First-principles data

PBEsol ΔSCF on r²SCAN+rVV10 geometries run on clean Ru(0001) surface, surface Ru atom (bonded to H and 9 Ru, and to Si of the adsorbate; 0.1 Å above the adsorbate-free surface's top heavy atom; one of 3 alike) beside reacted SiH3(NMe2) (split into C2H6NSi (on Ru) and 3 × H (on Ru)), adsorbate coverage of 0.99 per nm² (remark: its lab check passed, but had no case like this; other products may be lower) finished: BE(Ru 3d5/2) relative to the Fermi edge with single-line experimental calibration = 279.61 eV, Ru 3d5/2 CLS relative to the substrate component = -0.38 eV